Computed values

Within LAK + a wind-force scattering model, the hop of a host Si atom into an adjacent Si vacancy in CaSi₂ (space group R3̄m, #166) (Si(6c) → Si(6c) jump between equivalent sites, d = 2.43 Å, fractional displacement (-0.33, 0.33, -0.03), site with nearest neighbor Si at 2.43 Å) (remark: the same calculation in r2SCAN missed its lab check; the scattering model may not suit this case; may be far off, as the crystal has few carriers) is found to have an electron-wind coefficient K, the wind's effective charge times the resistivity (negative if pushed along the electron flow) (current along the jump) of -193 μΩ cm. Within rev-vdW-DF2, the band of the scissor of CH2 bonded to C and S (one mode per cell) at the reacting site after the step EtSH → SEt* + H* (EtSH dissociates at a bond to H) on bare Ru(0001) (1.0 nm² cell) (remark: not checked against measurements; the product may have lower forms) is found to have an infrared intensity (per cell, field normal to the surface) of 0.7 km/mol. Within ωB97M-V//r2SCAN+rVV10, adsorbed Cl₂ on the Si₀.₅Ge₀.₅(100)-2×1 surface with singly Cl-terminated dimers (one Cl per dimer atom) (coverage 0.82 per nm², reacted: split into 2 × Cl (on Si), 1 Cl-Cl bond opened) (remark: not checked against measurements; one random arrangement of the alloy; other products may be lower) is found to have a reactive adsorption energy from the gas (negative if exothermic) of -1.97 eV. atomic C adsorbed on Al/Ni-terminated NiAl(110) precovered with 8.5 CO per nm² (A = 0.94 nm²) was studied in r2SCAN+rVV10//rev-vdW-DF2 (remark: the same calculation in rev-vdW-DF2 missed its lab check on clean surfaces; the surface itself rearranges), where its formation energy (against CH4(g) and H2(g)) equals 3.65 eV and its change in adsorption energy from the clean surface (positive if weaker) equals 1.58 eV.